DFT results

At the r2SCAN level, Mg4Rh3Cu in I4/mmm, tetragonal shows a cell parameter a of 4.380 Å, a unit-cell edge length c of 12.31 Å, a crystallographic density D_x of 6.603 g/cc, a mean nearest-neighbour distance of 2.662 Å and a separation of the closest pair of atoms of 2.650 Å.
At the r2SCAN level, Sc_Ga in Ga2Se2Te in I4_1md, tetragonal (1 out of 12) shows a cell parameter a of 7.373 Å, a unit-cell edge length c of 10.89 Å, an average nearest-neighbor distance at the 4-coordinate dopant site of 2.637 Å and a ΔV/V (per-atom volumes) of 1.603 %.
At the PET-MAD-S 1.6 (machine-learned potential) level, TaNbMo10 in C2/m shows a compression modulus of 172 GPa.
According to PBEsol+DMFT, Li substituting for Ni in Ru2PtNiAl4 in P4/mmm (1 in 4) has a largest persistent d-electron local moment in the paramagnet of 0.047 μ_B and a largest equal-time local magnetic moment of any d shell of 1.352 μ_B.